Compound & Case & Theory & Bond-breaking H···Si distance [Å] & Bond order (Mayer) of the H–Si bond undergoing cleavage & Length of the forming H–O bond [Å] & Mayer bond order of the developing hydrogen–oxygen bond & Length of the forming Si–O bond [Å] & Mayer bond order of the developing silicon–oxygen bond \\
\hline
transition state of the gas-phase addition MoO2(acac)2 + SiH4 → Mo(SiH3O)(acac)2(OH) & singlet path; acac: acetylacetonate & ωB97X-V & 1.76 & 0.48 & 1.28 & 0.41 & 1.96 & 0.60 \\